Computed values

SrCa₄Te₅ (space group I4/mmm, no. 139) was studied in r2SCAN+rVV10, where its strontium electric field gradient (V_zz) equals 1.77 ×10²¹ V/m², its EFG asymmetry parameter η at the Sr site equals 0.00, its absolute value of the nuclear quadrupole coupling constant of strontium equals 13.1 MHz and its highest Sr NQR frequency equals 2.18 MHz. Ba₃Y₂Cu₂PtO₁₀ (space group C2/m, no. 12) was studied in r2SCAN meta-GGA, where its yttrium electric field gradient (V_zz) equals -5.60 ×10²¹ V/m², its EFG asymmetry parameter η at the Y site equals 0.97, its copper electric field gradient (V_zz) equals -6.38 ×10²¹ V/m², its EFG asymmetry parameter η at the Cu site equals 0.19, its absolute value of the nuclear quadrupole coupling constant of copper equals 33.9 MHz and its highest Cu NQR frequency equals 17.1 MHz. Cs₂TlHCl₆ (space group I4mm, no. 107) was studied in r2SCAN+rVV10, where its cesium electric field gradient (V_zz) equals -1.06 ×10²¹ V/m², its EFG asymmetry parameter η at the Cs site equals 0.01, its absolute value of the nuclear quadrupole coupling constant of cesium equals 0.088 MHz, its highest Cs NQR frequency equals 0.019 MHz, its thallium electric field gradient (V_zz) equals 15.2 ×10²¹ V/m² and its EFG asymmetry parameter η at the Tl site equals 0.00. Within r2SCAN+U, Ba₃PuTi₂O₉ (space group P3̄m1, no. 164) is found to have a titanium electric field gradient (V_zz) of 0.40 ×10²¹ V/m², an EFG asymmetry parameter η at the Ti site of 0.00, an absolute value of the nuclear quadrupole coupling constant of titanium of 2.40 MHz and a highest Ti NQR frequency of 0.515 MHz. Ta₄Nb₂Fe₇ (space group R3̄m, no. 166) was studied in r2SCAN meta-GGA, where its niobium electric field gradient (V_zz) equals 0.91 ×10²¹ V/m², its EFG asymmetry parameter η at the Nb site equals 0.00, its absolute value of the nuclear quadrupole coupling constant of niobium equals 7.02 MHz and its highest Nb NQR frequency equals 1.17 MHz. Within r2SCAN+rVV10, PbGeTe₂ (space group R3̄m, no. 166) is found to have a lead electric field gradient (V_zz) of -2.21 ×10²¹ V/m², an EFG asymmetry parameter η at the Pb site of 0.00, a germanium electric field gradient (V_zz) of 0.139 ×10²¹ V/m², an EFG asymmetry parameter η at the Ge site of 0.00, an absolute value of the nuclear quadrupole coupling constant of germanium of 0.659 MHz and a highest Ge NQR frequency of 0.110 MHz. Sr₂AgF₈ (space group Immm, no. 71) was studied in r2SCAN meta-GGA, where its silver electric field gradient (V_zz) equals -18.3 ×10²¹ V/m², its EFG asymmetry parameter η at the Ag site equals 0.41, its strontium electric field gradient (V_zz) equals -0.30 ×10²¹ V/m², its EFG asymmetry parameter η at the Sr site equals 0.94, its absolute value of the nuclear quadrupole coupling constant of strontium equals 2.19 MHz and its highest Sr NQR frequency equals 0.337 MHz. Within r2SCAN+rVV10, SrCa₃N (space group P2₁/c, no. 14) is found to have a strontium electric field gradient (V_zz) of 3.99 ×10²¹ V/m², an EFG asymmetry parameter η at the Sr site of 0.50, an absolute value of the nuclear quadrupole coupling constant of strontium of 29.4 MHz, a highest Sr NQR frequency of 4.81 MHz, a nitrogen electric field gradient (V_zz) of -1.93 ×10²¹ V/m² and an EFG asymmetry parameter η at the N site of 0.90. Sc₆GeSi₂S₃ (space group C2/m, no. 12) was studied in r2SCAN meta-GGA, where its germanium electric field gradient (V_zz) equals -3.84 ×10²¹ V/m², its EFG asymmetry parameter η at the Ge site equals 0.15, its absolute value of the nuclear quadrupole coupling constant of germanium equals 18.2 MHz, its highest Ge NQR frequency equals 3.03 MHz, its silicon electric field gradient (V_zz) equals -1.39 ×10²¹ V/m² and its EFG asymmetry parameter η at the Si site equals 0.07. RhZn₂Al (space group I4/mmm, no. 139) was studied in r2SCAN meta-GGA, where its rhodium electric field gradient (V_zz) equals -5.64 ×10²¹ V/m², its EFG asymmetry parameter η at the Rh site equals 0.00, its zinc electric field gradient (V_zz) equals -2.90 ×10²¹ V/m², its EFG asymmetry parameter η at the Zn site equals 0.00, its absolute value of the nuclear quadrupole coupling constant of zinc equals 8.56 MHz and its highest Zn NQR frequency equals 2.57 MHz. Within r2SCAN meta-GGA, Ba₂Mg₆Zn₃ (space group P6̄2m, no. 189) is found to have a barium electric field gradient (V_zz) of -0.85 ×10²¹ V/m², an EFG asymmetry parameter η at the Ba site of 0.00, an absolute value of the nuclear quadrupole coupling constant of barium of 4.84 MHz, a highest Ba NQR frequency of 2.42 MHz, a zinc electric field gradient (V_zz) of 1.10 ×10²¹ V/m² and an EFG asymmetry parameter η at the Zn site of 0.03. Within r2SCAN meta-GGA, CsBa₂BiO₅ (space group Immm, no. 71) is found to have a cesium electric field gradient (V_zz) of 18.1 ×10²¹ V/m², an EFG asymmetry parameter η at the Cs site of 0.32, an absolute value of the nuclear quadrupole coupling constant of cesium of 1.50 MHz, a highest Cs NQR frequency of 0.319 MHz, a barium electric field gradient (V_zz) of 7.60 ×10²¹ V/m² and an EFG asymmetry parameter η at the Ba site of 0.68.